First-principles data

spin-polarised G0W0 from HSE06 predicts that ScMoO2 in C2/c, #15 has a margin from the conduction edge up to the lowest empty d level by G0W0 from HSE06 of 1.05 eV.

HSE06 predicts that Fe3IrO6 in R-3 has a theoretical least direct gap of 2.12 eV.